When Cd5Be2O7 (C2) is calculated with r2SCAN meta-GGA, the hydrogenic donor binding energy is 26.3 meV, the effective donor Bohr radius aD is 25.0 Å and the total (electronic + ionic) dielectric constant ε0 for screening of a point charge is 10.9.
When cadmium telluride (CdTe) (I-43d) is calculated with r²SCAN+rVV10, the hydrogenic donor binding energy is 5.3 meV, the effective donor Bohr radius aD is 97.4 Å and the total (electronic + ionic) dielectric constant ε0 for screening of a point charge is 13.9.
When AgPbAuO2 (C2/c) is calculated with r2SCAN meta-GGA, the hydrogenic donor binding energy is 42.0 meV, the effective donor Bohr radius aD is 13.2 Å and the total (electronic + ionic) dielectric constant ε0 for screening of a point charge is 13.1.
When RbInHfO4 (Pm) is calculated with r2SCAN meta-GGA, the hydrogenic donor binding energy is 79.0 meV, the effective donor Bohr radius aD is 8.8 Å and the total (electronic + ionic) dielectric constant ε0 for screening of a point charge is 10.7.
We ran r²SCAN+rVV10 on Bi3S6Y (R-3m) and found that its hydrogenic donor binding energy is 11.8 meV and its total (electronic + ionic) dielectric constant ε0 for screening of a point charge is 26.7.
When SSe2Sn3 (Pnma) is calculated with r²SCAN+rVV10, the hydrogenic donor binding energy is 4.8 meV, the effective donor Bohr radius aD is 50.0 Å and the total (electronic + ionic) dielectric constant ε0 for screening of a point charge is 29.5.
When CsK3LaBi3S8 (R-3m) is calculated with r²SCAN+rVV10, the hydrogenic donor binding energy is 7.2 meV, the effective donor Bohr radius aD is 25.8 Å and the total (electronic + ionic) dielectric constant ε0 for screening of a point charge is 42.4.
We ran r2SCAN meta-GGA on Lu2NaO4Rb (P-6m2) and found that its hydrogenic donor binding energy is 43.41 meV, its effective donor Bohr radius aD is 12.2 Å and its total (electronic + ionic) dielectric constant ε0 for screening of a point charge is 13.5.
When Ga2O5Zn2 (R3m) is calculated with r2SCAN meta-GGA, the hydrogenic donor binding energy is 24.8 meV, the effective donor Bohr radius aD is 23.2 Å and the total (electronic + ionic) dielectric constant ε0 for screening of a point charge is 12.4.
When As4Be2SiSn (I-4) is calculated with r2SCAN meta-GGA, the hydrogenic donor binding energy is 30.5 meV, the effective donor Bohr radius aD is 19.4 Å and the total (electronic + ionic) dielectric constant ε0 for screening of a point charge is 12.1.
We ran DFT (PBEsol) on Ca3LiMg3S8Y (R-3m) and found that its hydrogenic donor binding energy is 40.9 meV, its effective donor Bohr radius aD is 12.0 Å and its total (electronic + ionic) dielectric constant ε0 for screening of a point charge is 14.5.
When RbBaZrNbO6 (F-43m) is calculated with DFT-LDA, the hydrogenic donor binding energy is 1.3 meV, the effective donor Bohr radius aD is 50.6 Å and the total (electronic + ionic) dielectric constant ε0 for screening of a point charge is 103.7.
We ran r²SCAN+rVV10 on Al2GeMgSb4 (I-42m) and found that its hydrogenic donor binding energy is 28.4 meV, its effective donor Bohr radius aD is 19.7 Å and its total (electronic + ionic) dielectric constant ε0 for screening of a point charge is 12.9.
We ran r2SCAN meta-GGA on Ag2Hg2S5Si (C2) and found that its hydrogenic donor binding energy is 6.5 meV, its effective donor Bohr radius aD is 54.8 Å and its total (electronic + ionic) dielectric constant ε0 for screening of a point charge is 20.3.
We ran r²SCAN+rVV10 on β-PbO (Pbcm) and found that its hydrogenic donor binding energy is 5.7 meV, its effective donor Bohr radius aD is 40.2 Å and its total (electronic + ionic) dielectric constant ε0 for screening of a point charge is 35.0.
When As3Ga6Ge2P9SiZn3 (Cm) is calculated with r2SCAN meta-GGA, the hydrogenic donor binding energy is 62.6 meV, the effective donor Bohr radius aD is 9.4 Å and the total (electronic + ionic) dielectric constant ε0 for screening of a point charge is 12.1.
When Mg4Te3S (Pmm2) is calculated with r²SCAN+rVV10, the hydrogenic donor binding energy is 81.2 meV, the effective donor Bohr radius aD is 12.4 Å and the total (electronic + ionic) dielectric constant ε0 for screening of a point charge is 7.2.